Computed values

* monoclinic Ta2PdS6 (space group C2/m), Zr-on-Ta substitution, 1-in-6 replacement: r²SCAN+D3(BJ) substitution energy -0.90 eV
* monoclinic Ba2ZnO3 (space group C2/c), Pd-on-Zn substitution, 1-in-4 replacement: HSE06 hybrid DFT substitution energy 3.02 eV
* cubic LiZrRhSn (space group F-43m), Ni-on-Rh substitution, 1-in-8 replacement: DFT (PBEsol) substitution energy 1.65 eV
* hexagonal Zr5ZnSn3 (space group P6_3/mcm), Al-on-Zn substitution, 1-in-4 replacement: r²SCAN+SOC (remark: doubtful: it includes the strain energy of another functional's geometry) substitution energy -0.19 eV